DFT results

HSE06, of the electrons alone, at long wavelengths run on NaHTeO3 [P-1] finished: birefringence = 0.105, refractive index = 1.607
r²SCAN, of the electrons alone, at long wavelengths run on BaMg2P2 [P-3m1] finished: birefringence = 0.049, refractive index = 2.690
r²SCAN, of the electrons alone, at long wavelengths run on orthorhombic lead bromide iodide (PbIBr) [#62] finished: birefringence = 0.207, refractive index = 2.540
r²SCAN, of the electrons alone, at long wavelengths run on YCuS2 [P21/c] finished: birefringence = 0.118, refractive index = 2.911
r²SCAN, of the electrons alone, at long wavelengths run on orthorhombic bismuth tellurochloride (BiTeCl) [#62] finished: birefringence = 0.532, refractive index = 3.131
HSE06, of the electrons alone, at long wavelengths run on beta-rubidium oxalate finished: birefringence = 0.152, refractive index = 1.513
r²SCAN, of the electrons alone, at long wavelengths run on monoclinic titanyl sulfate (TiO(SO4)) [#9] finished: birefringence = 0.230, refractive index = 1.912
r²SCAN, of the electrons alone, at long wavelengths run on orthorhombic NH4Na2I3 [#44] finished: birefringence = 0.003, refractive index = 1.748
HSE06+D3, of the electrons alone, at long wavelengths run on wurtzite gallium arsenide [#186] finished: birefringence = 0.064, refractive index = 3.183; vs measured: GaAs (cubic -43m, F-43m): refractive index 3.6
r²SCAN, of the electrons alone, at long wavelengths run on K2UO4 [I4/mmm] finished: birefringence = 0.240, refractive index = 1.893
HSE06, of the electrons alone, at long wavelengths run on monoclinic NaHg2TaF8 [#10] finished: birefringence = 0.220, refractive index = 1.461
HSE06, of the electrons alone, at long wavelengths run on monoclinic potassium tetracyanopalladate(II) (K2Pd(CN)4) [#12] finished: birefringence = 0.227, refractive index = 1.499
r²SCAN, of the electrons alone, at long wavelengths run on rhombohedral K3AgBr4 [#160] finished: birefringence = 0.057, refractive index = 1.651
HSE06+D3, of the electrons alone, at long wavelengths run on rhombohedral LiSbTe2 [#166] finished: birefringence = 0.877, refractive index = 4.320
r²SCAN, of the electrons alone, at long wavelengths run on monoclinic K2AgAs3Se6 [#14] finished: birefringence = 0.342, refractive index = 2.573
r²SCAN, of the electrons alone, at long wavelengths run on ScB3O6 [Ibam] finished: birefringence = 0.017, refractive index = 1.847
r²SCAN, of the electrons alone run on Cs2TeO3 [P321] finished: birefringence = 0.037, refractive index = 1.697
r²SCAN, of the electrons alone, at long wavelengths run on rhombohedral LuScW2N6 [#146] finished: birefringence = 0.481, refractive index = 3.345
r²SCAN, of the electrons alone, at long wavelengths run on trigonal CsAu3Se2 [#164] finished: birefringence = 0.312, refractive index = 2.464
r²SCAN, of the electrons alone, at long wavelengths run on LaPS4 [I41/acd] finished: birefringence = 0.083, refractive index = 2.290
r²SCAN, of the electrons alone, at long wavelengths run on LaCuGeTe2Se [Cmcm] finished: birefringence = 0.212, refractive index = 3.833
r²SCAN, of the electrons alone, at long wavelengths run on NaSrP [P-62m] finished: birefringence = 0.009, refractive index = 2.590
r²SCAN, of the electrons alone, at long wavelengths run on tetragonal KBr2Cl [#123] finished: birefringence = 1.086, refractive index = 1.879
r²SCAN, of the electrons alone run on CaSb2Te4 [R-3m] finished: birefringence = 0.905, refractive index = 4.146
r²SCAN, of the electrons alone run on monoclinic niobium oxide dichloride (NbOCl2) [#5] finished: birefringence = 0.593, refractive index = 2.172
r²SCAN, of the electrons alone, at long wavelengths run on orthorhombic thallium cadmium chloride (TlCdCl3) [#62] finished: birefringence = 0.018, refractive index = 1.984
r²SCAN, of the electrons alone run on beta-cadmium oxalate finished: birefringence = 0.250, refractive index = 1.732
HSE06, of the electrons alone, at long wavelengths run on perite PbBiO2Cl finished: birefringence = 0.117, refractive index = 2.220
HSE06, of the electrons alone, at long wavelengths run on monoclinic NaLu(SeO4)2 [#12] finished: birefringence = 0.043, refractive index = 1.582
r²SCAN, of the electrons alone, at long wavelengths run on cubic K2Na(BF4)3 [#198] finished: birefringence = 0.000, refractive index = 1.287
r²SCAN, of the electrons alone run on GeO(SO4) [C2/c] finished: birefringence = 0.067, refractive index = 1.748
r²SCAN, of the electrons alone, at long wavelengths run on K2SiAs2 [Ibam] finished: birefringence = 0.584, refractive index = 2.372